Simulation summary

crystal & symmetry & method & heat of formation [eV/atom] \\
\hline
Rh7IrPt4 & P-3m1 & DFT-r2SCAN & 0.0 \\